Q: What does HSE06-D3(BJ)//r2SCAN+rVV10 give for the etch step (*O)3SiCl + H2O(g) → (*O)3Si(OH) + HCl(g) (H2O replacing Cl) on α-cristobalite SiO2(101) with 4.9 single silanols per nm² (1.63 nm² cell)?
A: The E_LUMO − E_vac of the slab (after the step, any gaseous product desorbed) is -1.45 eV.

Task: estimate the HSE06 result for arsenic on the nitrogen site in wurtzite GaN (P63mc) (in its lowest form at each charge) (remark: not checked against measurements).
Answer: (+1/0) charge transition level above the VBM at -1.5% hydrostatic volume change 0.458 eV, (+1/0) charge transition level above the VBM at +1.5% hydrostatic volume change 0.452 eV, Fermi level above EV at which the stable charge state changes between +1 and 0, with -2% biaxial strain in the (001) plane 0.488 eV, Fermi level above EV at which the stable charge state changes between +1 and 0, with +2% biaxial strain in the (001) plane 0.308 eV, defect level E(+1/0) − Ev in the most stable orientation, uniaxially stressed along [100] to -1% strain 0.472 eV and defect level E(+1/0) − Ev in the most stable orientation, uniaxially stressed along [100] to +1% strain 0.453 eV

Q: What does B2GP-PLYP-D3(BJ)//ωB97X-D3(BJ) give for the electron-induced dipolar dissociation of gaseous MoO2ClI into Cl⁻ and MoO2I⁺ (remark: not checked against measurements)?
A: The thermodynamic threshold (T = 0 K) is 9.54 eV.

Task: estimate the scalar-relativistic r2SCAN result for an isolated neutral Cd–Hf atom pair (lowest electronic state found).
Answer: highest occupied molecular orbital energy at a separation of 1.5 Å -4.46 eV, highest occupied molecular orbital energy at a separation of 1.6 Å -4.32 eV, highest occupied molecular orbital energy at a separation of 1.8 Å -3.98 eV, highest occupied molecular orbital energy at a separation of 2 Å -3.67 eV, highest occupied molecular orbital energy at a separation of 2.2 Å -4.26 eV and highest occupied molecular orbital energy at a separation of 2.4 Å -4.30 eV